1. Ag2ZrBr6 (space group R-3): HSE06 theoretical band gap 2.94 eV